Ge$_{12}$Si$_3$Sn (space group P3m1), under biaxial strain of +1.5% in the (0001) plane
functional: HISS
calculated energy band gap: 0.41 eV

CdHgZn2Te4 (space group I-4)
functional: r²SCAN0
calculated energy band gap: 2.17 eV

Hg5SSeTe3 (space group R3m), uniaxially strained by +2% along [0001], zero transverse strain
functional: HSE12
calculated energy band gap: 0.00 eV

Cu$_2$Se$_4$ZnZr (space group I$\bar{4}$2m), +1.5% shear deformation between [001] and [100]
functional: DFT-LDA
calculated energy band gap: 0.77 eV

Ir5Al3 (space group Cmmm), on the lattice of Pt5Al3
functional: r²SCAN+SOC
calculated energy band gap: 0.00 eV

CdMgSTe (space group P3m1), +0.5% uniaxial strain parallel to [0001]
functional: WC
calculated energy band gap: 0.53 eV

NaMg2AlS4 (space group I-42m), +2.4% biaxial strain in the (100) plane, other dimensions held
functional: DSH
calculated energy band gap: 5.23 eV

AsPPdRb$_2$ (space group P2$_1$/m), under biaxial strain of -2.4% in the (001) plane
functional: DFT (PBEsol)
calculated energy band gap: 0.66 eV

AgNa$_2$Sb (space group Cmcm)
functional: GW (G0W0@r²SCAN)
calculated energy band gap: 1.00 eV

Au$_3$O (space group P$\bar{3}$1m)
functional: HSE06 hybrid DFT
calculated energy band gap: 0.00 eV

NaBiTi2O6 (space group Pmm2)
functional: r2SCAN meta-GGA
calculated energy band gap: 3.15 eV
expt.: Na0.5Bi0.5TiO3 (alloy, R3c): optical gap 3.03 eV (ceramic, direct-gap Tauc plot, UV-visible Tauc plot)

PdZr (space group P4/nmm), lattice fixed to that of TaPd
functional: r²SCAN+SOC
calculated energy band gap: 0.00 eV

CsIrTe$_2$ (space group R$\bar{3}$m), +2.25% uniaxial deformation along [0001], cell otherwise fixed
functional: DD-r²SCANH
calculated energy band gap: 1.59 eV

2-MnP$_4$
functional: r²SCANh
calculated energy band gap: 1.40 eV
expt.: MnP4 (monoclinic 8-layer (8L), C2/c): band gap 0.28 eV (single crystal, thermal gap, twice the resistivity activation energy, resistivity vs temperature)

O$_8$PbZr$_3$ (space group P$\bar{4}$3m)
functional: mBJ
calculated energy band gap: 3.49 eV

BeCdS$_4$Zn$_2$ (space group R3m), under biaxial strain of +1.5% in the (0001) plane
functional: DSH
calculated energy band gap: 3.47 eV